DFT results

Mo3Si in Pm-3n, 0.2 at.% excess Mo by PBEsol + transition-state theory with r2SCAN vibrations (remark: the same calculation in r2SCAN missed its lab check on diffusion in compounds; a lower path may exist) → local Arrhenius slope at 300 °C, as an activation energy, of the net-transport (not tracer) diffusivity of Si 5.54 eV, log10 D_Si (cm²/s) at 100 °C, net transport, not tracer -77.9, log10 D_Si (cm²/s) at 300 °C, net transport, not tracer -51.7, log10 D_Si (cm²/s) at 400 °C, net transport, not tracer -44.5
Ti adatom on bcc Mo(110), one per surface cell, slab supercell with a 112 Å² surface area per side by LAK + Boltzmann transport (remark: the same calculation in r2SCAN missed its lab check) → drift-momentum loss fraction 1 − p on electron scattering (specular = 0) 0.432, surface-scattering contribution to the resistivity–thickness product per surface, thick-film limit, averaged over current directions 4.71 μΩ cm nm, thickness-normalised excess resistivity Δρ·d for one surface of a thick film, current in the [001] direction 5.65 μΩ cm nm, thickness-normalised excess resistivity Δρ·d for one surface of a thick film, current in the [1-10] direction 3.76 μΩ cm nm, per-defect diffuse scattering cross section 38.1 Å², ρt (defective) − ρt (clean), scaled to an areal defect density of 1 nm⁻² 4.14 μΩ cm nm
complex of one oxygen vacancy and 2 fluorine atoms near the a-SiO₂/a-InGaZnO₄ interface, distance from interface 1 into the amorphous SiO₂: 5.6 Å by TASK (remark: one site in one model; one charge is only metastable; the defect moves or rebonds away from this site; the same calculation in HSE06 missed its lab check) → ε(+2/+1) − E_VBM, a-InGaZnO₄ -1.19 eV
amorphous In-Ga-Zn-O (In:Ga:Zn = 1:2:1), O atom (bonded to 1 Ga and 2 Zn; 2.76 Å from the defect) at interstitial H (charge -1; as a hydroxyl; nearest metals Zn at 2.3 Å, Ga at 2.4 Å, Zn at 2.9 Å, In at 2.9 Å and Ga at 3.0 Å) by HSE06 on r2SCAN geometries (remark: such values missed their lab check; a learned potential made the glass; metals trap two of the electrons, and in HSE06 such forms are almost never as stable as charge +1; includes a lasting rearrangement of the glass) → nuclear quadrupole coupling constant C_Q of ¹⁷O 4.49 MHz
(110)-oriented all-bcc Mo/Ta/Mo sandwich with a spacer of 2 Ta monolayers, bottom-up layer order, up to 3.1% applied strain, close-packed rows parallel by PBEsol + Landauer transport (remark: the same calculation in r2SCAN missed its lab check on sharp joins of pure metals; an idealized interface) → specific resistance 0.714 fΩ m², average reflection probability R 45.6 %, Landauer G/A 0.6396 ×10¹⁵ S/m²
amorphous SiO₂ network averaging 1/6 OH group per Si atom (model stoichiometry Si₃₆O₇₅H₆), reaction Si-OH + HF → Si-F + H2O of one molecule with one Si-OH bond, at one 1.6 Å bond picked for a low product, with the attacked Si bonded to 4 O, and the leaving O to 1 H and 1 Si at an angle of 118° to the bond, at the transition state by r2SCAN+rVV10 (remark: the glass is a bond-switching model; the highest of 2 saddles) → Bader charge on the attacked Si atom 3.27 e, AIM charge on the departing oxygen atom -1.43 e, Bader charge on the F atom of the molecule -0.81 e, net Bader charge on the transferring H 0.69 e
cubic nickel monoaluminide (NiAl) in Pm-3m, Nb on Ni's site at the antiphase boundary on (112), fault vector 1/2[11-1] by DFT-r2SCAN → QTAIM charge of Nb in the site adjacent to the fault plane -0.30 e, nearest-neighbour distance of Nb at the site closest to the fault plane 2.537 Å, Bader charge of Nb far from the fault -1.20 e, dNN(Nb) far from the fault 2.588 Å, relaxation volume far from the fault 11.9 Å3
vapor-phase elimination of atomic Cl from GaHFCl to give GaHF by r2SCAN-D4//ωB97X-D3(BJ) (remark: not checked against measurements) → BDE(0 K) 4.30 eV
the Σ19 (32-50)[0001] symmetric tilt grain boundary in hcp Ru by LAK + Landauer transport (remark: the same calculation in r2SCAN missed its lab check; a lower structure may exist) → specific resistance 0.410 fΩ m², average reflection probability R 37.6 %, Landauer G/A 0.9181 ×10¹⁵ S/m²
gaseous TaF5(C2H4)⁺, doublet, in loosely held pieces, cation of: (ethylene)pentafluorotantalum by ωB97X-D3(BJ) (remark: DFT may falsely share the charge between the ion's pieces) → minimum Ta-F distance 1.834 Å, minimum Ta-C distance 3.999 Å
Y–Y pair (neutral atoms, isolated), lowest-lying state found, classical elastic scattering, repulsive part of the interaction, vs. relative kinetic energy by scalar-relativistic LDA (remark: not checked against measurements) → momentum-transfer cross section at 100 eV 4.96 Å², momentum-transfer cross section at 300 eV 3.10 Å², momentum-transfer cross section at 1000 eV 1.63 Å², momentum-transfer cross section at 3000 eV 0.847 Å²
aqueous C6H6NO2⁺, singlet, protonated at carboxyl O and ring N; ligand, in any protonation state: picolinate by B3LYP-D4/C-PCM with no outer waters → highest harmonic vibrational frequency 3686 cm^-1
beta-Si3N4 in P63/m, Fe on Si's site, charge -1, spin 5/2, about Cs symmetry, nucleus: Si with 4 N at 1.69 to 1.75 Å, 3.11 Å from the atom with the most spin, mean of 2 alike by r2SCAN on HSE06 geometries → local spin population from Voronoi analysis 0.016 electrons
Br–Br pair (neutral atoms, isolated), different orbitals for different spins, lowest state found by scalar-relativistic r2SCAN → number of spin-up minus spin-down electrons with the atoms 0.3 Å apart 2, number of spin-up minus spin-down electrons with the atoms 0.35 Å apart 2, number of spin-up minus spin-down electrons with the atoms 0.45 Å apart 2, number of spin-up minus spin-down electrons with the atoms 0.5 Å apart 2, number of spin-up minus spin-down electrons with the atoms 0.6 Å apart 4, number of spin-up minus spin-down electrons with the atoms 0.7 Å apart 0.00
Si(001) 2×1 surface without co-adsorbates, reaction SiH2Cl* → SiH2* + Cl* (decomposition of an adsorbed fragment; the group's Cl moves to a surface Si atom that is three or more bonds from its site, and its Si atom bonds to a surface Si atom that is two bonds from its site) at the two atoms of one dimer (Si-SiH2Cl and Ge-Cl), 2.36 nm² simulation cell by r2SCAN+rVV10 → zero-point energy difference between transition state and initial state -0.01 eV
low-density a-InGaZnO₄ (ρ = 5.53 g/cm³), O atom (bonded to 1 In, 2 Ga and 2 Zn; to 2 Ga and 3 Zn without the defect; 3.49 Å from the defect) at interstitial H (charge -1; as H on metal; nearest metals Zn at 1.6 Å, Ga at 2.0 Å, Zn at 3.0 Å, Zn at 3.1 Å and In at 3.2 Å) by HSE06 on r2SCAN geometries (remark: such values missed their lab check; a learned potential made the glass; usually not the lowest form at this charge) → nuclear quadrupole coupling constant C_Q of ¹⁷O 1.39 MHz
gas-phase dissociative ionization e⁻ + ZnEtI → ZnI + C2H5⁺ + 2 e⁻ by CCSD(T)//ωB97X-D3(BJ) (remark: not checked against measurements) → thermochemical threshold at 0 K 11.04 eV
aqueous conversion of [Cu(NO3)(OH)(H2O)3] (square pyramidal, doublet, ligand bound by 1 O) to [Cu(NO3)(OH)(H2O)4] (octahedral, doublet, ligand bound by 1 O), balanced by liquid water; ligand, in any protonation state: nitrate by r2SCAN-D4/SMD//B3LYP-D4 with no outer waters (remark: not checked against measurements) → change in standard Gibbs free energy at 25 °C 8.5 kJ/mol
gas-phase reaction InCl2(OEt) → InCl2(OH) + C2H4 by PBE0-D3(BJ) (remark: not checked against measurements) → ΔH_298K for the reaction 66.9 kJ/mol, entropy of reaction, ΔS_rxn (T = 298 K, P = 1 bar) 157 J/(mol K)
homogeneous gas-phase protolytic reaction between InCl₃ and HI producing InCl₂I and HCl by PBE0-D3(BJ)//ωB97X-D3(BJ) → 298 K reaction enthalpy -33.4 kJ/mol
CoSi in P213, Si on Co's site by RPBE + defect scattering theory (remark: not checked against measurements; only the initial slope, as a whole at.% may add far less; may not be converged with the cell's size) → residual resistivity per atomic percent in the dilute limit 2200 μΩ cm per at.%
bixbyite indium sesquioxide in Ia-3, ruthenium replacing indium, ground-state configuration in each charge state by DFT-r2SCAN (remark: the supercell may bias an open shell's anisotropy; not checked against measurements) → lowest eigenvalue of the elastic dipole tensor in charge state 0 (positive for lattice expansion) -6.5 eV, middle principal value of the elastic dipole tensor Pij at q = 0 (positive = expands the crystal) -5.7 eV, elastic dipole tensor, max. principal value (q = 0, > 0 for expansion) -4.1 eV
(2×1)-reconstructed Si(100) surface with each dimer atom capped by one Cl, O atom (bonded to Ru; one of 2 alike) of intact adsorbed RuO4, surface coverage 0.85 nm⁻² by r2SCAN ΔSCF on r2SCAN+rVV10 geometries (remark: its lab check passed, but had no case like this; at best metastable, as a reacted form is lower; a bond of the surface opens; less sure, as electrons probably drifted into a level that the hole pulls down) → O 1s core-level binding energy (CLBE, from the surface's pre-adsorption vacuum level, aligned to one measured peak) 536.56 eV
Mg-doped GaAs (F-43m, 3.4×10²⁰ cm⁻³, 1.56% of Ga sites substituted), periodic charge-neutral doping, pristine r2SCAN lattice constants, SOC not included by DFT-r2SCAN (remark: not checked against measurements) → hole Fermi energy measured down from the top of the valence band 0.137 eV, conduction band minimum relative to the Fermi level 1.067 eV
amorphous indium-zinc oxide (1:5 In:Zn), In atom (neighbours O at 2.11, 2.11, 2.12, 2.17 and 2.32 Å; nearest metal Zn at 2.89 Å; 2.74 Å from the defect) at interstitial H (charge 0; as H on metal; nearest metals Zn at 1.6 Å, Zn at 1.8 Å, In at 2.7 Å, Zn at 2.9 Å and Zn at 2.9 Å) by HSE06 on r2SCAN geometries (remark: a learned potential made the glass; the structure isn't a minimum in HSE06; this method's Ga and In couplings were 30 to 70% too small in two measured radicals; the isotropic part lacks core polarization; this form is never the stable one in HSE06) → isotropic part of the ¹¹⁵In hyperfine tensor -51.6 MHz, principal value of A(¹¹⁵In) with the smallest magnitude -50.0 MHz, intermediate-magnitude principal value of the ¹¹⁵In hyperfine tensor -51.3 MHz, principal ¹¹⁵In hyperfine coupling constant of greatest magnitude -53.5 MHz
gas-phase dissociative electron attachment e⁻ + MoMeCl4 → MoCl4 + CH3⁻ by ωB97M-V//ωB97X-D3(BJ) (remark: not checked against measurements) → thermochemical threshold at 0 K 0.86 eV
amorphous SiO₂ after drying, with exposed, strained Si and a free OH coverage of 1.4 per nm², reaction MoO2Cl2 → MoO2Cl2* (in which the surface's O-Si bond parts) at a full inhibitor layer of butanethiol (bound by BuSH → C4H9S* + H*; 0.7 per nm²), 1.45 nm² periodic slab model by ωB97M-V//r2SCAN+rVV10 (remark: not checked against measurements; an unconfirmed saddle; one patch of a glass that a learned potential made; the slab has a lower form) → transition-state energy referenced to the reactants at infinite separation -0.49 eV, activation energy Ea referenced to the adsorbed state 0.24 eV
H_i in a-In-Zn-O (In:Zn = 1:3), q = +1, H attached to an O that binds Zn at 2.07 Å, In at 2.22 Å and In at 2.35 Å, with the second-nearest O 2.13 Å from H by DFT-r2SCAN (remark: a learned potential made the glass; this method's wavenumbers just missed their lab check) → harmonic O-H stretching frequency 3597 cm^-1, d_O-H 0.974 Å, Bader atomic charge of H 0.57 e
gaseous BrF5, name: bromine pentafluoride by PBE0-D3(BJ)//ωB97X-D3(BJ) (remark: not checked against measurements) → VIE 13.37 eV, IP_ad 12.84 eV, EA_vert 1.44 eV, adiabatic electron affinity 3.81 eV, vertical electron detachment energy of the anion 5.62 eV
AlH(CH3)2Cl adsorbed on Al-terminated θ-CuAl2(001) by r2SCAN+rVV10//rev-vdW-DF2 (remark: the same calculation in rev-vdW-DF2 missed its lab check; an adsorbate has partly split) → formation energy (reference phases: Al(s), CH₄(g), HCl(g), H₂(g)) -1.51 eV
slab model of the orthorhombic Pca21 Hf₀.₅Zr₀.₅O₂ (001) surface (free-standing, 4 cation layers), spontaneous polarization along c, Hf/Zr/Hf/Zr plane sequence, 1 OH⁻/26 Å² added to the + face, 1 H⁺/26 Å² to the − face by HSE06 on r2SCAN+rVV10 geometries (remark: not checked against measurements; sensitive to the arrangement of H; the k-mesh can miss a band edge) → IE (positive polar face) 7.15 eV, IP (P⁻ surface) 7.09 eV, electron affinity χ of the positively poled surface 2.24 eV, χ (P⁻ surface) 2.17 eV, theoretical band gap Eg (counting any surface states) 4.92 eV
CH₃CHCH₂* → CH₃CHCH* + H* on Al/Co-terminated CoAl(110) by harmonic transition-state theory on optB88-vdW//rev-vdW-DF2 (remark: the same calculation in rev-vdW-DF2 missed its lab check on barriers) → lg(k_fwd/s⁻¹) at 200 °C 11.1, lg(k_fwd/s⁻¹) at 300 °C 11.6, lg(k_fwd/s⁻¹) at 400 °C 11.9, log10 of the backward rate constant in site⁻¹ s⁻¹ at 300 °C and unit coverages 8.3, log₁₀ of the surface reaction probability per collision from the gas phase at 300 °C 0.0